Simulation summary

crystal, space group, case, functional, remark, result
near-interface O vacancy in GeO2/Ge(001), -, "5.1 Å into the amorphous GeO2 from interface 2, total charge 0, reaction: Ge-Ge + H2O → Ge-OH + H-Ge", HSE06, one path at one site in one model; may include a change elsewhere in the stack; not checked against measurements, "forward activation energy 0.56 eV; activation energy for the reverse reaction, Ea,r 1.27 eV; energy difference between final and initial states, E_f − Ei -0.71 eV"
the reaction Hf(MeCp)2* → Hf(cyclo[C(CH2)CHCHCHCH])(MeCp)* + H* on Hf/N-terminated HfN(100), -, -, harmonic transition-state theory on rev-vdW-DF2, "this method missed its lab check on barriers; the barrier may be too low, as DFT didn't follow the whole path", decadic logarithm of the forward rate coefficient in s⁻¹ at 200 °C 7.8; decadic logarithm of the forward rate coefficient in s⁻¹ at 300 °C 8.6; decadic logarithm of the forward rate coefficient in s⁻¹ at 400 °C 9.2
hexagonal boron nitride, -, "Mg_B–H_i pair, at the measured lattice, charge -1, spin 1/2, about Cs symmetry, nucleus: B with 3 N at 1.48 to 1.51 Å, with the most spin", HSE06, this charge is never the stable one; in a test radical the isotropic part was over 25% off the all-electron value, isotropic component of the boron-11 hyperfine interaction 77.8 MHz; dipolar hyperfine coupling T of ¹¹B (A∥ = a_iso + 2T) 26.2 MHz
hafnium zirconate, Pc, "W_Hf–V_O pair, polar orthorhombic phase, Hf and Zr in alternate (001) planes, charge +3, spin 1/2, on the O site with 2 Hf and 2 Zr at a mean 2.19 Å, about C1 symmetry, nucleus: O with 1 W at 1.95 Å, 2 Zr at 2.12 to 2.32 Å and 1 Hf at 2.64 Å, 1.95 Å from the atom with the most spin", HSE06, -, a_iso(¹⁷O) 0.66 MHz; electron–nuclear dipolar coupling constant T for ¹⁷O (A∥ = A_iso + 2T) -7.72 MHz; e²qQ/h for ¹⁷O 2.17 MHz; asymmetry of the EFG tensor 0.83; local spin population from Voronoi analysis 0.054 electrons; local p-channel spin population (PAW-sphere projection) 0.019 electrons
polar Pca2₁ ZrO2 with cation-site fractions of 12.5% La and 6.25% W, -, "fully relaxed, one Zr26La4W2O64 special quasirandom structure (SQS), single-domain, x_1 along the long axis and x_3 along P, with P referenced to fluorite", r²SCAN+rVV10, not checked against measurements, stress-form piezoelectric constant (e33) -2.06 C/m2; stress-form piezoelectric constant (e31) -2.11 C/m2; stress-form piezoelectric constant (e32) -1.52 C/m2; stress-form piezoelectric constant (e15) -0.22 C/m2; stress-form piezoelectric constant (e24) 0.69 C/m2
beta-gallium sesquioxide, -, "S_O–V_Ga pair, charge 0, spin 1/2, on the Ga site with 4 O at a mean 1.84 Å and the O site with 3 Ga at a mean 1.87 Å, about C1 symmetry, nucleus: O with 3 Ga at 1.92 to 1.98 Å, 2.4 Å from the atom with the most spin", HSE06, "a lower, rearranged state exists; the sign means little, as η is near 1", e²qQ/h for ¹⁷O -1.21 MHz; asymmetry of the EFG tensor 0.98
P_N substitutional defect at the 180° DW on (21-30) in wz-GaN, -, "IDB* structure, kink-kink separation 2.5 cells, kink-mediated wall motion using the existing kinks, defect charge state q = 0, areal density 1/(87 Å²) on the wall", r²SCAN on r²SCAN+rVV10 geometries, not checked against measurements, "defect binding energy at the domain wall, where positive values favour binding 0.032 eV; absolute domain-to-domain energy difference of the defect 0.000 eV"
triniobium aluminide, Pm-3n, "unsupported (100) film with a thickness of 0.98 nm, made, 7-atomic-layer film at 300 K, mixed Al–Nb termination at each surface, current flow along the less conducting <100> direction in the film plane, from atomic-sphere projection weights", r2SCAN, "magnetic here, unlike the bulk, perhaps spuriously; functionals differ widely on its moments", "G_layer/G_total (ballistic, layer 1 from the top, Al/Nb) 16.4 %; G_layer/G_total (ballistic, layer 2 from the top, Nb) 7.5 %; G_layer/G_total (ballistic, layer 3 from the top, Al/Nb) 21.5 %; G_layer/G_total (ballistic, layer 4 from the top, Nb) 8.6 %; G_layer/G_total (ballistic, layer 5 from the top, Al/Nb) 14.4 %; G_layer/G_total (ballistic, layer 6 from the top, Nb) 9.1 %"
isolated Zn adatom at the A step of stepped Ir(111) (square microfacet), -, -, transition-state theory on r²SCAN+rVV10, "this method missed its lab check on barriers; only a scale, as the barrier is under 3 kT", terrace diffusion hop rate per path at 400 °C 2e+11 s⁻¹
protonolysis reaction SiCl3I(g) + HI(g) → SiCl2I2(g) + HCl(g), -, -, transition-state theory with Eckart tunneling on CCSD(T)//ωB97X-D3(BJ), "the same calculation in ωB97M-V missed its lab check on rates; its basis overbinds saddles with such heavy atoms, so the barrier is probably too low", log10 of the high-pressure-limit rate constant (cm³ molecule⁻¹ s⁻¹) at 100 °C -38.9; log10 of the high-pressure-limit rate constant (cm³ molecule⁻¹ s⁻¹) at 200 °C -33.4; log10 of the high-pressure-limit rate constant (cm³ molecule⁻¹ s⁻¹) at 300 °C -29.9; log10 of the high-pressure-limit rate constant (cm³ molecule⁻¹ s⁻¹) at 400 °C -27.3
amorphous In-Zn oxide (In:Zn = 1:3), -, "O atom (bonded to 2 In and 2 Zn; 3.31 Å from the defect) at an O vacancy holding two H (charge +2; as one H on metal and a hydroxyl; the missing O was bonded to 3 In and 1 Zn; nearest metals Zn at 1.7 Å, In at 2.0 Å, In at 2.6 Å, In at 3.0 Å and In at 3.6 Å)", LAK on r²SCAN geometries, "such values missed their lab check; a learned potential made the glass; the sign means little, as η is near 1", NQCC C_Q for ¹⁷O -2.29 MHz
amorphous oxide with a metal composition of In:Ga:Zn = 1:4:1, -, "Ga atom (bonded to 4 O; 3.12 Å from the defect) at an O vacancy holding one H (charge -1; as H on metal; the missing O was bonded to 1 In and 3 Ga; nearest metals Ga at 1.8 Å, Ga at 2.0 Å, In at 2.5 Å, Ga at 2.5 Å and Ga at 3.1 Å)", HSE06 on r²SCAN geometries, "such values missed their lab check; a learned potential made the glass; metals trap two of the electrons, and in HSE06 such forms are almost never as stable as charge +1", C_Q(⁷¹Ga) 16.3 MHz
As1 In4 P3, P-43m, "I_P center, ordered alloy", HSE06, a further charge may be stable, maximum stable charge state 2 e; lowest stable charge state 0.00 e
F dopant at the O site of amorphous Ga-Zn-O with cation ratio Ga:Zn = 2:1, -, at an O site with original bond lengths of 1.82 and 1.95 Å (Ga–O) and 1.98 Å (Zn–O), HSE06, a learned potential made the glass; not checked against measurements; one site in one model, "reaction energy for filling the oxygen vacancy with ½F2 (charge state 0 → +1, Fermi level at the CBM, negative if favorable) -3.88 eV; reaction energy for filling the oxygen vacancy with ½F2 (charge state +2 → +1, Fermi level at the CBM, negative if favorable) -4.72 eV"
"diamond(100)-(2×1), with one H on each dimer atom", -, "etch step (*C)2(*CH)CH + H2O(g) → (*C)2(*CH)C(OH) + H2(g) (H2O replacing H), 1.01 nm² cell", RPBE//r²SCAN+rVV10, not checked against measurements, adsorption energy of the pre-reaction complex (negative if exothermic) 0.06 eV; reaction energy ΔEr (free reactants → free products) 1.07 eV; reaction energy from separated reactants to adsorbed products 1.08 eV; energy required to desorb the volatile reaction product -0.01 eV
protonolysis reaction Mo(NH2)2Cl3(g) + NH3(g) → Mo(NH2)3Cl2(g) + HCl(g), -, -, transition-state theory with Eckart tunneling on r²SCAN-D4//ωB97X-D3(BJ), the same calculation in ωB97M-V missed its lab check on rates, log10 of the high-pressure-limit rate constant (cm³ molecule⁻¹ s⁻¹) at 100 °C -14.7; log10 of the high-pressure-limit rate constant (cm³ molecule⁻¹ s⁻¹) at 200 °C -14.0; log10 of the high-pressure-limit rate constant (cm³ molecule⁻¹ s⁻¹) at 300 °C -13.9; log10 of the high-pressure-limit rate constant (cm³ molecule⁻¹ s⁻¹) at 400 °C -13.8
"Si0.5Ge0.5(100)-p(2×2) (clean, asymmetric-dimer model)", -, "C atom (bonded to H and 2 C; C-C 1.37 to 1.43 Å) of intact adsorbed Ru(EtCp)2, surface coverage 0.82 nm⁻²", r²SCAN on r²SCAN+rVV10 geometries, "one random arrangement of the alloy; partly dissociated, with a bond stretched by over 18%; less sure, as electrons probably drifted into a level that the hole pulls down", "Bader charge on C in the core-hole state, including the charge of the hole -1.23 e; Bader electron gain ΔN of the adsorbate in response to core ionization (overestimates the transferred charge) 0.32"
Al diffusion in fcc Rh along the Σ3 (111) symmetric tilt grain boundary with tilt axis [1-10], -, -, PBEsol, the same calculation in r2SCAN missed its lab check, migration barrier of the Al_Rh–V_Rh complex in the [1-10] direction 1.85 eV; migration barrier of the Al_Rh–V_Rh complex in the [11-2] direction 1.85 eV
Si_S in free-standing monolayer 1T-ZrS2, -, -, HSE06, "such sites, shapes and spins missed their lab check", "total magnetic moment (spin only) in charge state +2 0.0 μB; d_min(Si–S) in charge state +2 2.30 angstrom; Δz of Si above the outermost atomic plane (q = +2) 0.62 angstrom; Bader partial charge on the Si atom, cell charge +2 0.63 e; total magnetic moment (spin only) in charge state 0 0.0 μB; d_min(Si–S) in charge state 0 2.20 angstrom"
the reaction cyclo[CH2CH2CHCHCH]* → CpH* + H* on Mo/Si-terminated tetragonal MoSi2(110), -, -, optB88-vdW//rev-vdW-DF2, not checked against measurements, "energy change of the surface reaction, each species adsorbed on its own -0.05 eV"
amorphous In-Zn oxide (In:Zn = 2:1), -, "O atom (bonded to 4 In at 2.07 to 2.25 Å), defect-free, quenched sample 6", r²SCAN with semicore states, such values missed their lab check; a learned potential made the glass, NQCC C_Q for ¹⁷O 2.09 MHz
the gas-phase ligand exchange Ga(C2H5)2(CH3) + Al(CH3)3 → Ga(C2H5)(CH3)2 + Al(C2H5)(CH3)2, -, -, PBE0-D3(BJ)//ωB97X-D3(BJ), not checked against measurements, H(products) − H(reactants) at 298 K 2.6 kJ/mol
amorphous oxide with a metal composition of In:Ga:Zn = 2:3:1, -, "O atom (bonded to 1 In, 2 Ga and 1 Zn; 2.73 Å from the defect) at an O vacancy holding two H (charge +2; as one H on metal and a hydroxyl; the missing O was bonded to 1 In and 2 Ga; nearest metals Ga at 1.9 Å, In at 1.9 Å, Ga at 3.1 Å, Ga at 3.2 Å and Ga at 3.6 Å)", LAK on r²SCAN geometries, such values missed their lab check; a learned potential made the glass; includes a lasting rearrangement of the glass, NQCC C_Q for ¹⁷O 2.40 MHz
the gas-phase protolysis TaF5 + HBr → TaBrF4 + HF, -, -, r²SCAN-D4//ωB97X-D3(BJ), the same calculation in ωB97M-V missed its lab check on transition metals' reaction enthalpies, H(products) − H(reactants) at 298 K 37.3 kJ/mol
the gas-phase protolysis WO2Cl2 + CH3CH(CH3)OH → WO2(CH3CH(CH3)O)Cl + HCl, -, -, ωB97M-V//ωB97X-D3(BJ), this method missed its lab check on activation energies, "Δ‡H at 298 K (singlet PES, referenced to separated reactants) 9.1 kJ/mol"
monoclinic hafnium(IV) oxide, P21/c, "Ti_Hf–F_i pair, charge -2, spin 1/2, about C1 symmetry, nucleus: Ti with 7 O at 1.97 to 2.39 Å, part of the defect and with the most spin", r²SCAN on HSE06 geometries, not checked against measurements, e²qQ/h of ⁴⁷Ti 36.4 MHz
orthorhombic yttrium(III) fluoride, -, P_i center, DD-RSH-CAM, a lower state may be missing; a further charge may be stable; the carriers may be the host's own; a charge may not be stable; this method missed its lab check, lowest stable charge state -5 e
amorphous oxide with a metal composition of In:Ga:Zn = 3:2:1, -, "In atom (bonded to 7 O; to 6 O without the defect; 2.75 Å from the defect) at interstitial H (charge -1; as a hydroxyl; nearest metals Ga at 2.6 Å, Ga at 2.6 Å, In at 2.6 Å, Ga at 2.6 Å and In at 2.7 Å)", r2SCAN, "such values missed their lab check, which had only other elements; a learned potential made the glass; it may ionize in a larger cell; metals trap two of the electrons, and in HSE06 such forms are almost never as stable as charge +1", C_Q (e²qQ/h) of ¹¹⁵In -150 MHz; asymmetry ηQ of the quadrupole coupling tensor 0.80
amorphous oxide with a metal composition of In:Ga:Zn = 4:1:1, -, "O atom (bonded to 1 In and 2 Zn; 2.51 Å from the defect) at interstitial H (charge -1; as H on metal; nearest metals Zn at 1.8 Å, In at 1.8 Å, Zn at 3.2 Å, Ga at 3.4 Å and Ga at 3.7 Å)", r2SCAN, "not checked against measurements; a learned potential made the glass; usually not the lowest form at this charge; includes a lasting rearrangement of the glass; without the cell's charged background, about 0.2 eV higher per unit of positive charge; with the core hole its sign may differ", "initial-state O 1s core-level shift (CLS) from the mean O binding energy in the defect-free film -0.56 eV; O 1s binding energy shift in the initial-state approximation, relative to the same atom without the defect 0.19 eV"
gas-phase ligand exchange between AlH(CH3)2 and SiF4 to form AlH(CH3)F and SiF3CH3, -, -, ωB97X-D3(BJ), -, "Al–C interatomic distance for the bond that reacts in the first reactant 1.95 angstrom; Mayer bond order of the reacting Al-C bond in the first reactant 1.06; Hirshfeld stockholder charge of the first reactant's aluminum atom 0.55 e; bond distance d(Si–F) (reactant 2, reacting bond) 1.57 angstrom; MBO of the reacting Si–F bond in reactant 2 1.20; q_Hirshfeld(Si) in reactant 2 0.69 e"
Dy2O3, Ia-3, "Nb on Dy's site, on the 8a site with 6 O neighbours at a mean 2.28 Å, in the growth that favours it most, with chemical potentials relative to the elements of 0 eV for Nb and -2.79 eV for Dy", r²SCAN with HSE06 band edges, the guest's 4f shell is frozen; not checked against measurements, formation energy in the +2 charge state with the Fermi level at the valence band maximum -6.67 eV; formation energy in the +1 charge state with the Fermi level at the valence band maximum -3.02 eV; formation energy in the 0 charge state with the Fermi level at the valence band maximum 1.50 eV; formation energy in the -1 charge state with the Fermi level at the valence band maximum 6.49 eV; formation energy in the -2 charge state with the Fermi level at the valence band maximum 12.14 eV; formation energy with the Fermi level at midgap -1.22 eV
Zn3 cluster adsorbed on clean NiAl(110), -, "lowest-energy isomer identified, without surface reaction", RPBE, the same calculation in r2SCAN+rVV10 missed its lab check, "average adatom–adatom binding energy per atom of the cluster, isolated-adatom reference (positive = attractive) 0.07 eV; binding energy of one atom to the rest of the adsorbed cluster, relative to an isolated adatom (positive if bound) 0.14 eV; E_f/atom, referenced to the bulk metal 0.00 eV; per-atom atomization energy of the supported cluster, to free atoms and the bare surface 0.74 eV"